Co3Zn (P4/mmm) by DFT-r2SCAN => volume 11.4 Å³ per atom